Computed values

Q: What does HSE06 hybrid DFT give for SiTeSe [P21/c]?
A: The theoretical electronic band gap is 2.14 eV.

Q: What does DD-RSH-CAM give for Mg₃P₂ [Pn3̄m]?
A: The theoretical excess of the smallest direct bandgap over the fundamental bandgap at the DD-RSH-CAM level is 0.13 eV.

Q: What does GGA-PBEsol give for RhSn [P-62m]?
A: The ρ_calc is 9.59 g/cm^3, the energy relative to competing phases is 6 meV per atom and the DOS at the Fermi level is 0.24 per eV per atom.

Task: estimate the r²SCAN+rVV10 result for the LiAlGe₆ (13̄2) surface [P1̄].
Answer: surface energy 1.15 J/m^2